We ran GGA-PBE on Al substituting for Cd in MgCdZn3O5 (space group R3m) (1 in 4) and found that its a-axis length is 3.320 Å, its unit-cell parameter c is 40.62 Å, its average of the 4 shortest interatomic distances from the doping site is 1.804 Å and its relative change in volume per atom is -1.899 %.
We ran r²SCAN on Te substituting for As (site 2 of 3) in Ga4As3Sb (space group R3m) (1 in 12) and found that its a-axis length is 4.146 Å, its unit-cell parameter c is 40.22 Å, its average of the 4 shortest interatomic distances from the doping site is 2.716 Å and its relative change in volume per atom is 2.783 %.
When Li substituting for Cd in CdHg3Te4 (space group P-43m) (1 in 4) is calculated with r²SCAN, the a-axis length is 6.541 Å, the average of the 4 shortest interatomic distances from the doping site is 2.729 Å and the relative change in volume per atom is -1.596 %.
We ran r²SCAN on an In substitutional on Sn (In_Sn) in SnGe3 (space group R3m) (x_In = 14.3%) and found that its a-axis length is 4.164 Å, its unit-cell parameter c is 20.62 Å, its average of the 4 shortest interatomic distances from the doping site is 2.593 Å and its relative change in volume per atom is -0.149 %.